DD-RSH-CAM gives the point defect Co(i) in B20 ruthenium monosilicide (remark: an unsure finite-size correction; a lower state may be missing; spin-orbit coupling matters here, and is left out; less sure for a partly filled d or f shell; this method missed its lab check) a (1+/0) charge transition level above the VBM of 0.20 eV and a (1+/0) charge transition level below the CBM of 0.26 eV.
r2SCAN+rVV10 predicts that vanadium on Mo's site beside O on S's site in free-standing monolayer 2H-MoS2 (remark: not checked against measurements) has an association energy (> 0 is attractive) for neutral pair from neutral constituents of 0.20 eV.
transition-state theory on HSE06-D3(BJ)//r2SCAN+rVV10 predicts that tetrakis(dimethylamido)hafnium adsorbed on H-terminated Si0.5Ge0.5(100)-(2×1) (one H per dimer atom) (1.22 nm² cell) (remark: not checked against measurements; one random arrangement of the alloy) has a log10 k_des (k_des in s⁻¹) for desorption of the intact molecule at 150 °C of 10.2, a log10 k_des (k_des in s⁻¹) for desorption of the intact molecule at 250 °C of 11.9 and a log10 k_des (k_des in s⁻¹) for desorption of the intact molecule at 350 °C of 13.0.
PBEsol on r2SCAN geometries predicts that Ni migration by the interstitial mechanism in TiN (space group Fm-3m) (remark: not checked against measurements) has an Em (3D) of 1.27 eV and a solution energy at the highest saddle point, relative to bulk Ni of 7.35 eV.
HSE06 predicts that Cr on In's site in bixbyite In2O3 (space group Ia-3) (charge +1, spin 1, on the In site with 6 O at a mean 2.19 Å, about C2 symmetry, nucleus: In with 6 O at 2.16 to 2.30 Å, 3.79 Å from the atom with the most spin, mean of 2 alike) (remark: the isotropic part lacks core polarization) has an A_iso(¹¹⁵In) of 10.4 MHz and a ¹¹⁵In dipolar hyperfine coupling T (A∥ = A_iso + 2T) of 0.46 MHz.
r2SCAN+rVV10 gives the etch step (*O)3Hf(OH) + HF(g) → (*O)3HfF + H2O(g) (HF replacing OH; Hf in place of the reacting Si atom) on α-cristobalite SiO2(101) with 4.9 single silanols per nm² (1.63 nm² cell) a ZPE(separated products) − ZPE(separated reactants) of 0.03 eV.
DD-r2SCAN predicts that the point defect V(O) in monoclinic gallium(III) oxide (on the O site with 4 Ga neighbours at a mean 2.01 Å, net spin 0 μB at charge +2 and 1 μB at charge +1, in a metastable form at charge +1) (remark: one charge is never the lowest (negative U); from an extrapolated curve; such values missed their lab check) has a reorganization energy in charge state +1, from the optimized geometry of charge state +2 of 1.10 eV and a Huang–Rhys factor in charge state +1, starting from the geometry of charge state +2 of 35.
LAK on r2SCAN geometries gives a Zn atom (bonded to 4 O; 2.58 Å from the defect) at interstitial H (charge +1; as a hydroxyl; nearest metals Zn at 2.3 Å, Zn at 2.3 Å, Zn at 2.6 Å, Zn at 2.6 Å and In at 2.8 Å) in glassy InGaZnO4 (remark: such values missed their lab check; a learned potential made the glass) a ⁶⁷Zn quadrupolar coupling constant C_Q of 13.3 MHz.